First-principles data

Within phonons at Γ and the response to a field (r²SCAN+rVV10), Ga2In2AuAg3Te8 [P-4] is found to have a DC dielectric constant specified in the AMSET settings of 13.9 and an effective PO phonon energy ħω_PO of 15 meV.
Within r2SCAN, wurtzite ZnS (temperature: 300) is found to have a lattice contribution to the thermal conductivity at 300 K, maximized over direction (Boltzmann equation, r2SCAN functional) of 37.37 W m-1 K-1, a mean κ_lat at 300 K with no phonon–isotope scattering (r2SCAN phonon BTE) of 40.06 W m-1 K-1, a four-phonon scattering rate of heat-carrying phonons normalized to their total rate at 300 K (Boltzmann equation, r2SCAN functional) of 20.8 %, a phonon MFP at 50% of cumulative κ_L at 300 K from the Boltzmann transport equation with r2SCAN of 361.2 nm, a BTE-calculated LTC along the a axis at 300 K using r2SCAN of 36.06 W m-1 K-1 and a r2SCAN lattice thermal conductivity κ_L in the b direction at 300 K from the phonon Boltzmann equation of 36.06 W m-1 K-1. Measurements on ZnS (wurtzite, P63mc) find a thermal conductivity of 27 W/(m K) (in the basal plane).
Within Boltzmann equation in PET-MAD, on a structure that the potential relaxed and DFT didn't, RhAlSe3 [Pnma] (temperature: 300) is found to have a fractional contribution of the wave-like channel to κ_ph at T = 300 K from the BTE using a machine-learning potential (MLP) of 1.00 %, a relative weight of the four-phonon channel in the scattering of phonons that carry heat, from MLIP-based Boltzmann transport at 300 K of 5.0 %, a phonon mean free path at which the normalized cumulative κ_L reaches 0.5 (BTE with an MLFF, T = 300 K) of 66.7 nm, an a-axis lattice thermal conductivity at 300 K (BTE, machine-learned potential) of 4.80 W m-1 K-1, a lattice thermal conductivity along the b axis at 300 K from the Boltzmann transport equation with a machine-learning potential of 22.65 W m-1 K-1 and a c-axis κ_lat at 300 K from Boltzmann transport with a machine-learned force field of 4.98 W m-1 K-1.
Within r²SCAN+rVV10, InZnAsTe [R3m] is found to have an E_f of -0.44 eV per atom.
NaInGeSe4 [I-4] was studied in DD-r²SCANH with spin-orbit coupling, where its difference between the lowest direct and fundamental band gaps (E_dir − E_g) in DD-r2SCANH equals 0.01 eV.
Within r²SCAN+rVV10, Cd4Sb3As [P21] is found to have a mean atomic volume of 27.4 Å3/atom.
Within HSE06, Zn7O6S [C2] (temperature: 300) is found to have a phonon thermal conductivity along c at 300 K from Boltzmann transport calculations with the HSE06 hybrid functional of 23.60 W m-1 K-1.
Sr2AuP [Fm-3m] was studied in HSE06, where its calculated band gap equals 0.91 eV.
Within r2SCAN, the ReB3 (10-11) surface [P-6m2] is found to have a surface energy of 3.06 J/m^2.
Within G₀W₀@r²SCAN (with r²SCAN's spin-orbit coupling added), LuB3O6 [Cc] is found to have a calculated E_g^dir (G0W0+SOC) of 8.77 eV and a calculated minimum direct gap minus fundamental gap from G0W0 with spin-orbit coupling of 0.33 eV.
Mg2GeS4 [Fd-3m] was studied in r²SCAN+rVV10, where its vertical energy gap from the conduction band edge to the next band up equals 0.32 eV, its minimum splitting between the top two valence bands near the VBM equals 0.00 eV, its m_h* along the lightest direction equals 0.98 mₑ, its effective hole mass m_h* along the direction of largest mass equals 0.98 mₑ, its splitting between the spin-up and spin-down valence band maxima equals 0.00 eV and its energy separation to the next band at the valence band maximum equals 0.00 eV.
stishovite (SiO2) was studied in r²SCAN with the gap of HSE06, with independent particles, where its largest principal refractive index in the long-wavelength limit equals 1.79 and its E_0 (Wemple-DiDomenico model) equals 16.2 eV.